Calculated properties

transition-state theory on optB88-vdW//r²SCAN+rVV10 gives the reaction Ir(acac)3 → IrC5H7O2* + C5H7O2* + C5H7O2* (in which further bonds part too; Ir(acac)3 = tris(acetylacetonato)iridium) on bare TiN(100) slab (1.78 nm² cell, gas at 10 Pa) (remark: r2SCAN+rVV10 missed its lab check on sticking probabilities; a structure isn't fully relaxed; other bonds change too) a log10 of the reverse rate constant in s⁻¹ (250 °C) of -9.3. transition-state theory on rev-vdW-DF2//r²SCAN+rVV10 gives the reaction O-H* + GaCl3 → O-GaCl2* + HCl at a full inhibitor layer of (dimethylamino)trimethylsilane (bound by SiMe3(NMe2) + H* → SiC3H9* + C2H7N; 2.7 per nm²) on OH-terminated amorphous Al₂O₃ (7.2 OH nm⁻²) (1.11 nm² cell, gas at 10 Pa) (remark: not checked against measurements; one patch of a glass that a learned potential made; the slab has a lower form; with estimated vibrations) a log10 of the reverse rate constant in s⁻¹ (250 °C) of 8.6, a Arrhenius activation energy of desorption of the gaseous product (250 °C) of 0.22 eV and a log10 of the rate constant of desorption of the gaseous product in s⁻¹ (250 °C) of 12.8.